DFT results

tetragonal TiPtCuAu (I$\bar{4}$m2)
functional: r²SCAN
density of states within about 0.4 eV of the Fermi level: 0.604 states/eV per atom
spin polarisation near the Fermi level: 24.50 %
largest spin moment on one atom: 0.412 μB

monoclinic HfZrZnN (C2/m), 2 + 2 superlattice
functional: PBEsol
density of states within about 0.4 eV of the Fermi level: 0.429 states/eV per atom

tetragonal YGaSiGe (P4/mmm), 1 + 1 superlattice
functional: TM
density of states within about 0.4 eV of the Fermi level: 0.400 states/eV per atom

orthorhombic Ni$_2$BC (Amm2), 1 + 1 superlattice
functional: r²SCAN
density of states within about 0.4 eV of the Fermi level: 0.471 states/eV per atom
shear modulus (Hill average): 53.36 GPa
Young's modulus (Hill average): 149.7 GPa
Poisson's ratio (Hill average): 0.403
longitudinal speed of sound in a polycrystal: 6.699 km/s
transverse speed of sound in a polycrystal: 2.704 km/s

tetragonal Ti$_4$Ag (I4/mmm)
functional: r²SCAN+D3(BJ)
density of states within about 0.4 eV of the Fermi level: 1.087 states/eV per atom

L12 TaCo$_3$ (Pm$\bar{3}$m)
functional: r²SCAN
density of states within about 0.4 eV of the Fermi level: 0.826 states/eV per atom

orthorhombic Cu$_4$SnGeS$_2$Te$_4$ (Pmm2), 1 + 1 superlattice
functional: LDA
density of states within about 0.4 eV of the Fermi level: 0.302 states/eV per atom

trigonal TaNbPt$_2$Se$_6$Te$_2$ (P3m1), 1 + 1 superlattice
functional: r²SCAN+D3(BJ)
density of states within about 0.4 eV of the Fermi level: 0.335 states/eV per atom